Computed values

* monoclinic Y2Mn3P4 [C2/m]: r²SCAN+rVV10 formation energy -1.1 eV per atom
* cubic VSCl [F-43m]: r²SCAN+rVV10 bulk modulus 45 GPa